DFT results

DFT-HSE06 gives an As interstitial defect in rhombohedral Sb2Te3 a d_min(As–Te), q = -1 of 2.55 Å.